DFT results

Crystal & Space group & Case & Theory & Remark & Result \\
\hline
(11-20) GaTi4C2S surface & No. 187 & 6.2 Å thick film & LDA & - & density of states within about 0.2 eV of the Fermi level 0.597 states/eV per atom \\
(11-20) CuYP surface & No. 187 & 11.7 Å thick film & r2SCAN+SOC & doubtful & density of states within about 0.2 eV of the Fermi level 0.554 states/eV per atom \\
SrSn2Ge2 & P-3m1 & - & HSE12s+SOC & - & density of states within about 0.2 eV of the Fermi level 0.227 states/eV per atom \\
(100) InPtMg surface & No. 107 & 8.7 Å thick film & r²SCAN & - & density of states within about 0.2 eV of the Fermi level 0.324 states/eV per atom \\
(001) AlY2 surface & No. 62 & 18.7 Å thick film & mBEEF & - & density of states within about 0.2 eV of the Fermi level 0.890 states/eV per atom \\
IrRuBaGe2 & No. 119 & - & r2SCAN+SOC & - & density of states within about 0.2 eV of the Fermi level 0.398 states/eV per atom \\
(110) Rh5Y4Sr surface & No. 123 & 9.6 Å thick film & r2SCAN+SOC & doubtful & density of states within about 0.2 eV of the Fermi level 0.600 states/eV per atom \\
NbCs2Br2I4 & No. 12 & - & r²SCAN & - & density of states within about 0.2 eV of the Fermi level 1.048 states/eV per atom \\
Ni4Al & Imma & (001) surface, 5.9 Å film & optPBE-vdW & - & density of states within about 0.2 eV of the Fermi level 1.213 states/eV per atom; spin polarisation near the Fermi level -43.65 %; largest spin moment on one atom 0.314 μB \\
Hf2S3 & - & film with its surfaces parallel to the (010) planes, thickness ~11 Å, Te replacing the outermost S atoms & HSE & - & density of states within about 0.2 eV of the Fermi level 0.274 states/eV per atom \\
Al4Ga2Ba & - & film with its surfaces parallel to the (110) planes, ca. 9 Å thick, in the ordered crystal's own setting & WC & doubtful & density of states within about 0.2 eV of the Fermi level 0.376 states/eV per atom \\
Sc2SbTe & No. 194 & - & GGA-PBEsol & - & density of states within about 0.2 eV of the Fermi level 0.553 states/eV per atom; shear modulus (Hill average) 40.90 GPa; Young's modulus (Hill average) 103.1 GPa; elastic constant C11 109.2 GPa; elastic constant C12 45.61 GPa; elastic constant C13 55.40 GPa \\
(110) Al2Co3Ti5 surface & No. 123 & 4.0 Å thick film & GGA-PBEsol & - & density of states within about 0.2 eV of the Fermi level 0.939 states/eV per atom; spin polarisation near the Fermi level -1.78 %; largest spin moment on one atom 0.728 μB \\
(010) Co2NiSe4 surface & No. 12 & 5.3 Å thick film & GGA-PBEsol & - & density of states within about 0.2 eV of the Fermi level 0.668 states/eV per atom; spin polarisation near the Fermi level -22.47 %; largest spin moment on one atom 0.612 μB \\
MoZrHf & No. 107 & - & GGA-PBEsol & - & density of states within about 0.2 eV of the Fermi level 1.520 states/eV per atom; mean Fermi velocity 3.012 10⁵ m/s \\
(100) GaY2Si2 surface & No. 71 & 6.0 Å thick film & HSE & - & density of states within about 0.2 eV of the Fermi level 0.547 states/eV per atom \\